Computed values

Crystal  Space group  Functional  Energy above hull [meV/atom]  Density [g/cm³]
FeZrCl6  #15  r2SCAN+U+rVV10  0.0  2.98